Calculated properties

[MS1] RbSnSe2S in P-1, Cl substituting for Se (5-fold site), 1 in 12 (remark: doubtful: it includes the strain energy of another functional's geometry): substitution energy = 0.07 eV
[BEEF-vdW] wurtz-stannite Ag2CdSiS4, As(Cd), 1 in 4 (remark: doubtful: it includes the strain energy of another functional's geometry): substitution energy = 2.34 eV
[DFT (r2SCAN)] In2Ga3Al3P8 in Pm, Ti substituting for Al (site 2 of 3), 1 in 6: substitution energy = 0.73 eV
[SevenNet-l3i5 (machine-learned potential)] pyrochlore-type indium pyrosilicate, As(O) (4-fold site), 1 in 28: substitution energy = 7.07 eV
[mBEEF] rhombohedral Bi2Se3 in R-3m, Ir substituting for Bi, 1 in 14 (remark: doubtful: it includes the strain energy of another functional's geometry): substitution energy = 1.20 eV
[vdW-DF-cx] Cr3Si-type Mo3Pt, Co(Pt), 1 in 8 (remark: doubtful: it includes the strain energy of another functional's geometry): substitution energy = 0.81 eV
[DFT (r2SCAN)] gupeiite (triiron silicide), Ir(Si), 1 in 8: substitution energy = 0.72 eV
[PET-OMat-S (machine-learned potential)] CaCuAs in #157, Ni(Cu), 1 in 9: substitution energy = 0.14 eV
[AM05] SrIr2Ge2 in #139, Ag(Ir), 1 in 10 (remark: doubtful: it includes the strain energy of another functional's geometry): substitution energy = 1.51 eV
[PET-MAD-S 1.6 (machine-learned potential)] MgTaNi2 in P4/mmm, Ti substituting for Ta, 1 in 8: substitution energy = -0.59 eV
[hybrid DFT (HSE06)] Pd3NiSe4 in #84, Bi(Pd) (site 1 of 2), 1 in 12 (remark: doubtful: it includes the strain energy of another functional's geometry): substitution energy = 1.52 eV
[SevenNet-l3i5 (machine-learned potential)] anti-ThCr2Si2-type La2BiO2, N(O), 1 in 10: substitution energy = 3.76 eV
[hybrid DFT (HSE06)] YAlCO in #186, Si(C), 1 in 8: substitution energy = 1.55 eV
[hybrid DFT (HSE06)] ZrCo2Zn in #123, Hg(Zn), 1 in 8: substitution energy = 1.01 eV
[hybrid DFT (HSE06)] Ba3MgAg2 in #123, Pt(Ag), 1 in 8: substitution energy = -1.03 eV
[DFT-PBEsol] Mg2Cd4Se3Te3 in #8, In(Mg) (next to 3 Se and 1 Te), 1 in 6: substitution energy = 1.85 eV
[hybrid DFT (HSE06)] La2PdZn in P21/m, Mg substituting for Zn, 1 in 8: substitution energy = 0.70 eV
[r2SCAN+D3(BJ)] ordered NbS0.5Se1.5 in #187, Ta(Nb) (site 1 of 3), 1 in 12: substitution energy = 0.02 eV
[optPBE-vdW] Zr4TiNbN6 in #156, O(N) (site 2 of 6), 1 in 24 (remark: doubtful: it includes the strain energy of another functional's geometry): substitution energy = -1.60 eV
[DFT (r2SCAN)] barium iridium trioxide in #15, Gd(Ba) (10-fold site), 1 in 6 (remark: doubtful: it includes the strain energy of another functional's geometry): substitution energy = -1.37 eV
[MACE-MPA-0 (machine-learned potential)] Sb2S2Se in R3m, As substituting for Se, 1 in 7 (remark: doubtful: it includes the strain energy of another functional's geometry): substitution energy = 0.66 eV
[WC] AlB2-type molybdenum diboride, Br(B), 1 in 16: substitution energy = 6.13 eV
[DFT (r2SCAN)] RhSn2 in #140, Ga(Sn), 1 in 16: substitution energy = -0.01 eV
[DFT (r2SCAN)] Hf3Te in #1, S(Te), 1 in 8: substitution energy = -1.21 eV
[DFT (r2SCAN)] Hf2TiCN2 in P-3m1, Sn substituting for Hf, 1 in 8 (remark: doubtful): substitution energy = 6.45 eV
[DFT (r2SCAN)] KRhTe2 in R3m, Mn substituting for Rh, 1 in 7: substitution energy = 0.11 eV
[DFT (LDA)] ordered In0.125Ga0.5Al0.375P in #111, Sb(P) (next to 1 Al, 2 Ga and 1 In), 1 in 16 (remark: doubtful: it includes the strain energy of another functional's geometry): substitution energy = 1.06 eV
[DFT (r2SCAN)] BaCu3S3 in #148, I(S), 1 in 12: substitution energy = 0.05 eV
[DFT-PBEsol] Ca5Zn3 in #69, Ni(Zn) (8-fold site), 1 in 12 (remark: doubtful): substitution energy = 0.63 eV
[PET-OMat-S (machine-learned potential)] ZrFeZn4 in #216, Cr(Fe), 1 in 4: substitution energy = 0.08 eV
[SevenNet-0 (machine-learned potential)] SrPb2Te3 in #12, Sn(Pb), 1 in 10: substitution energy = 0.32 eV
[r2SCAN+rVV10] La2BiSbTe2 in #115, W(Bi), 1 in 4 (remark: doubtful): substitution energy = 4.57 eV